Computed values

| Crystal | Symmetry | Functional | Result |
|---|---|---|---|
| AgScLa₂O | P4/mmm | r2SCAN meta-GGA | La 5d partial density of states at the Fermi level per eV per La atom 1.23; La 4f partial density of states at the Fermi level per eV per La atom 0.12; Sc 3d partial density of states at the Fermi level per eV per Sc atom 1.16; Ag 4d partial density of states at the Fermi level per eV per Ag atom 0.13; O 2p partial density of states at the Fermi level per eV per O atom 0.027 |
| AuIrSb₄ | P2₁/c | r2SCAN meta-GGA | Ir 5d partial density of states at the Fermi level per eV per Ir atom 0.079; Au 5d partial density of states at the Fermi level per eV per Au atom 0.030; Sb 5s partial density of states at the Fermi level per eV per Sb atom 0.014; Sb 5p partial density of states at the Fermi level per eV per Sb atom 0.18 |
| PdAgSe₂ | R3m | r2SCAN meta-GGA | Ag 4d partial density of states at the Fermi level per eV per Ag atom 0.085; Pd 4d partial density of states at the Fermi level per eV per Pd atom 0.80; Se 4p partial density of states at the Fermi level per eV per Se atom 0.64 |
| Sc2Hf3Al | Cmmm | r2SCAN meta-GGA | Sc 3d partial density of states at the Fermi level per eV per Sc atom 0.84; Hf 5d partial density of states at the Fermi level per eV per Hf atom 1.21; Al 3p partial density of states at the Fermi level per eV per Al atom 0.23 |
| Zn₂Ni₄Y₃ | C2/m | r2SCAN meta-GGA | Y 4d partial density of states at the Fermi level per eV per Y atom 0.73; Ni 3d partial density of states at the Fermi level per eV per Ni atom 0.49; Zn 3d partial density of states at the Fermi level per eV per Zn atom 0.015 |
| In₃AgRh₂Mg₃ | P-62m | r2SCAN meta-GGA | Rh 4d partial density of states at the Fermi level per eV per Rh atom 0.64; Ag 4d partial density of states at the Fermi level per eV per Ag atom 0.029; In 5s partial density of states at the Fermi level per eV per In atom 0.065; In 5p partial density of states at the Fermi level per eV per In atom 0.45 |
| Ga₅PdCa₂ | Cmcm | r2SCAN meta-GGA | Ca 3d partial density of states at the Fermi level per eV per Ca atom 0.23; Pd 4d partial density of states at the Fermi level per eV per Pd atom 0.099; Ga 4s partial density of states at the Fermi level per eV per Ga atom 0.033; Ga 4p partial density of states at the Fermi level per eV per Ga atom 0.23 |
| Sn₂Zn₃Y₃ | Cmcm | r2SCAN meta-GGA | Y 4d partial density of states at the Fermi level per eV per Y atom 0.84; Zn 3d partial density of states at the Fermi level per eV per Zn atom 0.011; Sn 5s partial density of states at the Fermi level per eV per Sn atom 0.011; Sn 5p partial density of states at the Fermi level per eV per Sn atom 0.15 |
| CaAu2Zn | R-3m | r2SCAN meta-GGA | Ca 3d partial density of states at the Fermi level per eV per Ca atom 0.32; Au 5d partial density of states at the Fermi level per eV per Au atom 0.049; Zn 3d partial density of states at the Fermi level per eV per Zn atom 0.005 |
| Ru₃FeLa₄As₄O₄ | P-4m2 | r2SCAN meta-GGA | La 5d partial density of states at the Fermi level per eV per La atom 0.044; La 4f partial density of states at the Fermi level per eV per La atom 0.009; Fe 3d partial density of states at the Fermi level per eV per Fe atom 0.26; Ru 4d partial density of states at the Fermi level per eV per Ru atom 0.49; As 4s partial density of states at the Fermi level per eV per As atom 0.002; As 4p partial density of states at the Fermi level per eV per As atom 0.081 |
| Hg₄TeSeS₂ | I-42m | r2SCAN+rVV10 | Hg 5d partial density of states at the Fermi level per eV per Hg atom 0.001; Te 5s partial density of states at the Fermi level per eV per Te atom 0.00; Te 5p partial density of states at the Fermi level per eV per Te atom 0.014; Se 4p partial density of states at the Fermi level per eV per Se atom 0.013; S 3p partial density of states at the Fermi level per eV per S atom 0.008 |
| BiAu₄Ag₄ | I4/mmm | r2SCAN meta-GGA | Ag 4d partial density of states at the Fermi level per eV per Ag atom 0.048; Au 5d partial density of states at the Fermi level per eV per Au atom 0.080; Bi 6s partial density of states at the Fermi level per eV per Bi atom 0.051; Bi 6p partial density of states at the Fermi level per eV per Bi atom 0.57 |